Computed values

## Si (001) (2×1 phase, H-capped elsewhere), band of the wag of SiH2 bonded to Cl and Ge (one mode per cell) at the reacting site after the step SiH2Cl2(g) → SiH2Cl* + Cl* (at the two atoms of one dimer (bare Si and bare Ge)), in-plane cell area of 2.4 nm²
PBEsol results
remark: the product may have lower forms
harmonic frequency ω: 759 cm^-1